First-principles data

NbAl<sub>5</sub> [#182], +0.8% [0001] uniaxial strain
functional: AM05
remark: doubtful: the average over energy may be far from the value at the Fermi level itself, and can even change the other way
density of states within about 0.4 eV of the Fermi level: 0.502 states/eV per atom

WS2 [P63/mmc], +4.5% biaxial strain in the (0001) plane
functional: PBE+D3(BJ)
lowest optical phonon at the zone centre (negative if imaginary): 24.71 cm⁻¹
mean electronic relative permittivity: 12.39
measured: unstrained WS2 (3R, R3m): electronic permittivity = 6.8 (along c, from reflectance at 0.83 um, at liquid-nitrogen temperature)